Computed values

the isolated neutral Sb–Ta diatomic system (zero of energy at infinitely separated atoms, lowest electronic state obtained) was studied in scalar-relativistic Hartree-Fock (remark: not checked against measurements), where its interaction potential at an internuclear distance of 0.4 Å equals 8188.7 eV, its interaction potential at an internuclear distance of 0.45 Å equals 5642.6 eV, its interaction potential at an internuclear distance of 0.5 Å equals 4011.4 eV, its interaction potential at an internuclear distance of 0.6 Å equals 2185.5 eV, its interaction potential at an internuclear distance of 0.7 Å equals 1253.9 eV and its interaction potential at an internuclear distance of 0.8 Å equals 740.7 eV. an isolated pair of neutral Li and Kr atoms (lowest electronic state found, relative to the separate atoms) was studied in scalar-relativistic Hartree-Fock (remark: not checked against measurements), where its interaction potential at an internuclear distance of 1.4 Å equals 8.651 eV, its interaction potential at an internuclear distance of 1.5 Å equals 6.014 eV, its interaction potential at an internuclear distance of 1.6 Å equals 4.183 eV, its interaction potential at an internuclear distance of 1.8 Å equals 2.058 eV, its interaction potential at an internuclear distance of 2 Å equals 1.069 eV and its interaction potential at an internuclear distance of 2.2 Å equals 0.616 eV. Within scalar-relativistic MP2, the isolated neutral Ca–Fe diatomic system (zero of energy at infinitely separated atoms, lowest electronic state obtained) (remark: not checked against measurements) is found to have an interaction potential at an internuclear distance of 0.2 Å of 9807.2 eV, an interaction potential at an internuclear distance of 0.25 Å of 6097.9 eV, an interaction potential at an internuclear distance of 0.3 Å of 3930.1 eV, an interaction potential at an internuclear distance of 0.35 Å of 2628.9 eV, an interaction potential at an internuclear distance of 0.4 Å of 1832.5 eV and an interaction potential at an internuclear distance of 0.45 Å of 1328.9 eV. Within scalar-relativistic r²SCAN, an isolated pair of neutral Se and I atoms (lowest electronic state found, relative to the separate atoms) (remark: not checked against measurements) is found to have an interaction potential at an internuclear distance of 0.7 Å of 891.1 eV, an interaction potential at an internuclear distance of 0.8 Å of 542.4 eV, an interaction potential at an internuclear distance of 0.9 Å of 335.8 eV, an interaction potential at an internuclear distance of 1 Å of 215.3 eV, an interaction potential at an internuclear distance of 1.1 Å of 142.4 eV and an interaction potential at an internuclear distance of 1.2 Å of 95.85 eV. Within scalar-relativistic MP2, the isolated neutral Rb–Bi diatomic system (zero of energy at infinitely separated atoms, lowest electronic state obtained) (remark: not checked against measurements) is found to have an interaction potential at an internuclear distance of 1 Å of 290.0 eV. Within scalar-relativistic LDA, the isolated neutral Ag–Te diatomic system (zero of energy at infinitely separated atoms, lowest electronic state obtained) (remark: not checked against measurements) is found to have an interaction potential at an internuclear distance of 0.35 Å of 9104.0 eV, an interaction potential at an internuclear distance of 0.4 Å of 6310.6 eV, an interaction potential at an internuclear distance of 0.45 Å of 4576.3 eV, an interaction potential at an internuclear distance of 0.5 Å of 3403.4 eV, an interaction potential at an internuclear distance of 0.6 Å of 1930.5 eV and an interaction potential at an internuclear distance of 0.7 Å of 1113.5 eV. Within scalar-relativistic r²SCAN, an isolated pair of neutral Tl and Bi atoms (lowest electronic state found, relative to the separate atoms) (remark: not checked against measurements; lacks spin-orbit coupling, which matters here) is found to have an interaction potential at an internuclear distance of 1.2 Å of 182.2 eV, an interaction potential at an internuclear distance of 1.3 Å of 118.1 eV, an interaction potential at an internuclear distance of 1.4 Å of 76.89 eV, an interaction potential at an internuclear distance of 1.5 Å of 50.21 eV, an interaction potential at an internuclear distance of 1.6 Å of 32.75 eV and an interaction potential at an internuclear distance of 1.8 Å of 13.64 eV. Within scalar-relativistic r²SCAN, the isolated neutral O–Zn diatomic system (zero of energy at infinitely separated atoms, lowest electronic state obtained) (remark: not checked against measurements) is found to have an interaction potential at an internuclear distance of 0.125 Å of 11406.6 eV, an interaction potential at an internuclear distance of 0.15 Å of 8210.2 eV, an interaction potential at an internuclear distance of 0.2 Å of 4651.9 eV, an interaction potential at an internuclear distance of 0.25 Å of 2907.4 eV, an interaction potential at an internuclear distance of 0.3 Å of 1958.6 eV and an interaction potential at an internuclear distance of 0.35 Å of 1351.2 eV. Within scalar-relativistic Hartree-Fock, the isolated neutral La–Ir diatomic system (zero of energy at infinitely separated atoms, lowest electronic state obtained) (remark: not checked against measurements; lacks spin-orbit coupling, which matters here) is found to have an interaction potential at an internuclear distance of 1.1 Å of 205.4 eV, an interaction potential at an internuclear distance of 1.2 Å of 127.0 eV, an interaction potential at an internuclear distance of 1.3 Å of 78.18 eV, an interaction potential at an internuclear distance of 1.4 Å of 47.58 eV, an interaction potential at an internuclear distance of 1.5 Å of 28.23 eV and an interaction potential at an internuclear distance of 1.6 Å of 16.01 eV. an isolated pair of neutral Ag and Ir atoms (lowest electronic state found, relative to the separate atoms) was studied in scalar-relativistic CCSD(T) (remark: not checked against measurements), where its interaction potential at an internuclear distance of 0.9 Å equals 436.4 eV and its interaction potential at an internuclear distance of 1 Å equals 268.3 eV. Within scalar-relativistic ωB97M-V, the isolated neutral Nb–Tc diatomic system (zero of energy at infinitely separated atoms, lowest electronic state obtained) (remark: not checked against measurements) is found to have an interaction potential at an internuclear distance of 0.7 Å of 858.5 eV, an interaction potential at an internuclear distance of 0.8 Å of 513.1 eV, an interaction potential at an internuclear distance of 0.9 Å of 300.9 eV, an interaction potential at an internuclear distance of 1 Å of 175.8 eV, an interaction potential at an internuclear distance of 1.1 Å of 102.4 eV and an interaction potential at an internuclear distance of 1.2 Å of 58.54 eV. Within scalar-relativistic LDA, an isolated pair of neutral Mg and Ir atoms (lowest electronic state found, relative to the separate atoms) (remark: not checked against measurements) is found to have an interaction potential at an internuclear distance of 0.6 Å of 738.4 eV, an interaction potential at an internuclear distance of 0.7 Å of 433.9 eV and an interaction potential at an internuclear distance of 0.8 Å of 266.2 eV. Within scalar-relativistic PBE0, a neutral He atom interacting with a second neutral He atom in vacuum (zero of energy at infinitely separated atoms, lowest electronic state obtained) (remark: the same calculation in r2SCAN missed its lab check on noble gases' repulsion below 80 eV) is found to have an interaction potential at an internuclear distance of 0.6 Å of 18.50 eV, an interaction potential at an internuclear distance of 0.7 Å of 12.68 eV, an interaction potential at an internuclear distance of 0.8 Å of 8.639 eV, an interaction potential at an internuclear distance of 0.9 Å of 5.842 eV, an interaction potential at an internuclear distance of 1 Å of 3.923 eV and an interaction potential at an internuclear distance of 1.1 Å of 2.617 eV. Within scalar-relativistic CCSD(T), the isolated neutral P–In diatomic system (zero of energy at infinitely separated atoms, lowest electronic state obtained) (remark: not checked against measurements) is found to have an interaction potential at an internuclear distance of 0.6 Å of 796.8 eV, an interaction potential at an internuclear distance of 0.7 Å of 488.2 eV, an interaction potential at an internuclear distance of 0.8 Å of 293.6 eV, an interaction potential at an internuclear distance of 0.9 Å of 178.4 eV, an interaction potential at an internuclear distance of 1 Å of 111.5 eV and an interaction potential at an internuclear distance of 1.1 Å of 71.62 eV. Within scalar-relativistic MP2, the isolated neutral Li–Zn diatomic system (zero of energy at infinitely separated atoms, lowest electronic state obtained) (remark: not checked against measurements) is found to have an interaction potential at an internuclear distance of 0.3 Å of 750.5 eV, an interaction potential at an internuclear distance of 0.35 Å of 513.3 eV, an interaction potential at an internuclear distance of 0.4 Å of 367.1 eV, an interaction potential at an internuclear distance of 0.45 Å of 271.8 eV, an interaction potential at an internuclear distance of 0.5 Å of 205.9 eV and an interaction potential at an internuclear distance of 0.6 Å of 121.3 eV. Within scalar-relativistic MP2, the isolated neutral Br–Cs diatomic system (zero of energy at infinitely separated atoms, lowest electronic state obtained) (remark: not checked against measurements) is found to have an interaction potential at an internuclear distance of 2.2 Å of 0.480 eV, an interaction potential at an internuclear distance of 2.4 Å of -2.035 eV and an interaction potential at an internuclear distance of 2.6 Å of -3.326 eV. an isolated pair of neutral Si and Ni atoms (lowest electronic state found, relative to the separate atoms) was studied in scalar-relativistic r²SCAN (remark: not checked against measurements), where its interaction potential at an internuclear distance of 0.2 Å equals 7484.0 eV, its interaction potential at an internuclear distance of 0.25 Å equals 4746.2 eV, its interaction potential at an internuclear distance of 0.3 Å equals 3096.0 eV, its interaction potential at an internuclear distance of 0.35 Å equals 2096.6 eV, its interaction potential at an internuclear distance of 0.4 Å equals 1461.4 eV and its interaction potential at an internuclear distance of 0.45 Å equals 1045.9 eV. an isolated pair of neutral Mg and Hf atoms (lowest electronic state found, relative to the separate atoms) was studied in scalar-relativistic LDA (remark: not checked against measurements; lacks spin-orbit coupling, which matters here), where its interaction potential at an internuclear distance of 1.5 Å equals 14.65 eV, its interaction potential at an internuclear distance of 1.6 Å equals 10.31 eV, its interaction potential at an internuclear distance of 1.8 Å equals 5.477 eV, its interaction potential at an internuclear distance of 2 Å equals 2.721 eV, its interaction potential at an internuclear distance of 2.2 Å equals 0.889 eV and its interaction potential at an internuclear distance of 2.4 Å equals -0.088 eV. Within scalar-relativistic r²SCAN, an isolated pair of neutral Ni and Sb atoms (lowest electronic state found, relative to the separate atoms) (remark: not checked against measurements) is found to have an interaction potential at an internuclear distance of 2.2 Å of -2.050 eV. an isolated pair of neutral Cl and Ge atoms (lowest electronic state found, relative to the separate atoms) was studied in scalar-relativistic Hartree-Fock (remark: not checked against measurements), where its interaction potential at an internuclear distance of 0.5 Å equals 1075.0 eV, its interaction potential at an internuclear distance of 0.6 Å equals 585.7 eV, its interaction potential at an internuclear distance of 0.7 Å equals 336.9 eV, its interaction potential at an internuclear distance of 0.8 Å equals 208.3 eV, its interaction potential at an internuclear distance of 0.9 Å equals 135.6 eV and its interaction potential at an internuclear distance of 1 Å equals 90.39 eV. an isolated pair of neutral Zn and Au atoms (lowest electronic state found, relative to the separate atoms) was studied in scalar-relativistic MP2 (remark: not checked against measurements), where its interaction potential at an internuclear distance of 1.5 Å equals 18.00 eV, its interaction potential at an internuclear distance of 1.6 Å equals 10.62 eV, its interaction potential at an internuclear distance of 1.8 Å equals 2.907 eV, its interaction potential at an internuclear distance of 2 Å equals -0.085 eV and its interaction potential at an internuclear distance of 2.2 Å equals -1.057 eV. Within scalar-relativistic ωB97M-V, the isolated neutral Ga–Mo diatomic system (zero of energy at infinitely separated atoms, lowest electronic state obtained) (remark: not checked against measurements) is found to have an interaction potential at an internuclear distance of 0.3 Å of 8275.5 eV, an interaction potential at an internuclear distance of 0.35 Å of 5574.6 eV, an interaction potential at an internuclear distance of 0.4 Å of 3855.7 eV, an interaction potential at an internuclear distance of 0.45 Å of 2760.5 eV, an interaction potential at an internuclear distance of 0.5 Å of 2038.3 eV and an interaction potential at an internuclear distance of 0.6 Å of 1081.2 eV. the isolated neutral Fe–Re diatomic system (zero of energy at infinitely separated atoms, lowest electronic state obtained) was studied in scalar-relativistic PBE0 (remark: not checked against measurements; lacks spin-orbit coupling, which matters here), where its interaction potential at an internuclear distance of 1.6 Å equals 3.882 eV, its interaction potential at an internuclear distance of 1.8 Å equals 1.505 eV and its interaction potential at an internuclear distance of 2 Å equals -0.259 eV. an isolated pair of neutral Mg and Cu atoms (lowest electronic state found, relative to the separate atoms) was studied in scalar-relativistic ωB97M-V (remark: not checked against measurements), where its interaction potential at an internuclear distance of 0.45 Å equals 938.2 eV, its interaction potential at an internuclear distance of 0.5 Å equals 689.3 eV, its interaction potential at an internuclear distance of 0.6 Å equals 396.3 eV, its interaction potential at an internuclear distance of 0.7 Å equals 241.5 eV, its interaction potential at an internuclear distance of 0.8 Å equals 147.2 eV and its interaction potential at an internuclear distance of 0.9 Å equals 88.60 eV. Within scalar-relativistic r²SCAN, the isolated neutral Ne–Fe diatomic system (zero of energy at infinitely separated atoms, lowest electronic state obtained) (remark: not checked against measurements) is found to have an interaction potential at an internuclear distance of 0.45 Å of 719.8 eV, an interaction potential at an internuclear distance of 0.5 Å of 514.6 eV, an interaction potential at an internuclear distance of 0.6 Å of 282.8 eV, an interaction potential at an internuclear distance of 0.7 Å of 169.8 eV, an interaction potential at an internuclear distance of 0.8 Å of 107.7 eV and an interaction potential at an internuclear distance of 0.9 Å of 68.96 eV. an isolated pair of neutral Sr and Re atoms (lowest electronic state found, relative to the separate atoms) was studied in scalar-relativistic PBE0 (remark: not checked against measurements), where its interaction potential at an internuclear distance of 0.8 Å equals 597.0 eV, its interaction potential at an internuclear distance of 0.9 Å equals 366.6 eV and its interaction potential at an internuclear distance of 1 Å equals 228.1 eV. Within scalar-relativistic CCSD(T), the isolated neutral H–Ca diatomic system (zero of energy at infinitely separated atoms, lowest electronic state obtained) (remark: not checked against measurements) is found to have an interaction potential at an internuclear distance of 0.05 Å of 4121.0 eV, an interaction potential at an internuclear distance of 0.07 Å of 2638.9 eV, an interaction potential at an internuclear distance of 0.1 Å of 1580.2 eV, an interaction potential at an internuclear distance of 0.125 Å of 1120.7 eV, an interaction potential at an internuclear distance of 0.15 Å of 837.1 eV and an interaction potential at an internuclear distance of 0.2 Å of 520.1 eV. the isolated neutral Kr–Hg diatomic system (zero of energy at infinitely separated atoms, lowest electronic state obtained) was studied in scalar-relativistic ωB97M-V (remark: not checked against measurements), where its interaction potential at an internuclear distance of 2.4 Å equals 1.785 eV, its interaction potential at an internuclear distance of 2.6 Å equals 0.961 eV, its interaction potential at an internuclear distance of 2.8 Å equals 0.502 eV, its interaction potential at an internuclear distance of 3 Å equals 0.248 eV, its interaction potential at an internuclear distance of 3.25 Å equals 0.087 eV and its interaction potential at an internuclear distance of 3.5 Å equals 0.018 eV. Within scalar-relativistic PBE0, the isolated neutral Be–Re diatomic system (zero of energy at infinitely separated atoms, lowest electronic state obtained) (remark: not checked against measurements; lacks spin-orbit coupling, which matters here) is found to have an interaction potential at an internuclear distance of 0.7 Å of 159.5 eV, an interaction potential at an internuclear distance of 0.8 Å of 96.01 eV, an interaction potential at an internuclear distance of 0.9 Å of 58.54 eV, an interaction potential at an internuclear distance of 1 Å of 36.49 eV, an interaction potential at an internuclear distance of 1.1 Å of 22.88 eV and an interaction potential at an internuclear distance of 1.2 Å of 14.43 eV. Within scalar-relativistic PBE0, the isolated neutral Fe–Ge diatomic system (zero of energy at infinitely separated atoms, lowest electronic state obtained) (remark: not checked against measurements) is found to have an interaction potential at an internuclear distance of 0.25 Å of 8739.1 eV, an interaction potential at an internuclear distance of 0.3 Å of 5684.0 eV, an interaction potential at an internuclear distance of 0.35 Å of 3908.8 eV, an interaction potential at an internuclear distance of 0.4 Å of 2641.8 eV, an interaction potential at an internuclear distance of 0.45 Å of 1821.9 eV and an interaction potential at an internuclear distance of 0.5 Å of 1294.7 eV. the isolated neutral Na–Cd diatomic system (zero of energy at infinitely separated atoms, lowest electronic state obtained) was studied in scalar-relativistic Hartree-Fock (remark: not checked against measurements), where its interaction potential at an internuclear distance of 0.2 Å equals 9641.8 eV, its interaction potential at an internuclear distance of 0.25 Å equals 5925.3 eV, its interaction potential at an internuclear distance of 0.3 Å equals 3896.5 eV, its interaction potential at an internuclear distance of 0.35 Å equals 2715.7 eV, its interaction potential at an internuclear distance of 0.4 Å equals 1952.9 eV and its interaction potential at an internuclear distance of 0.45 Å equals 1413.6 eV. an isolated pair of neutral Se and Cd atoms (lowest electronic state found, relative to the separate atoms) was studied in scalar-relativistic ωB97M-V (remark: not checked against measurements), where its interaction potential at an internuclear distance of 2.2 Å equals -0.615 eV and its interaction potential at an internuclear distance of 2.4 Å equals -0.783 eV.